First-principles data

single fluorine adatom on a free-standing 2H-WS2 monolayer compressed biaxially by 2%; r2SCAN+rVV10 (remark: not checked against measurements); binding energy of the free neutral atom to the sheet (positive if bound) 1.30 eV